First-principles data

| crystal | case | functional | remark | average change in silicon 2p binding energy from its perfect-crystal value for 2 atoms 2.9 Å from the defect center (initial-state approximation) [eV] | initial-state Si 2p core-level binding energy shift relative to the pristine crystal for an atom 3.3 Å from the defect center [eV] | average change in silicon 2p binding energy from its perfect-crystal value for 3 atoms 3.6 Å from the defect center (initial-state approximation) [eV] |
|---|---|---|---|---|---|---|
| 4H-SiC | chlorine incorporated on the carbon sublattice complexed with arsenic incorporated on the silicon sublattice, 4H, q = 0, Si site (4 × C at 1.89–1.90 Å) + C site (4 × Si at 1.88–1.90 Å) | DFT (r2SCAN) | such values missed their lab check; the frozen core may make Si's shifts 10 to 20% too large | 0.96 | -0.61 | 0.12 |